Formula & Space group & Case & Functional & Result & measured \\
\hline
L10 MnAl & - & under biaxial strain of -2.4% in the (110) plane & HSE03 & electronic density of states near the Fermi level (within about 0.2 eV) 0.383 states/eV per atom; spin polarisation of the electronic states near the Fermi level -49.38 %; largest on-site spin moment 3.846 μ_B & unstrained MnAl (τ, P4/mmm): ordered moment = 1.94 μB (for Mn) \\
V-W-Ir-Cu compound VWIrCu & Pmmm, No. 47 & - & vdW-DF-cx & electronic density of states near the Fermi level (within about 0.2 eV) 0.618 states/eV per atom; average Fermi velocity 4.389 10⁵ m/s & - \\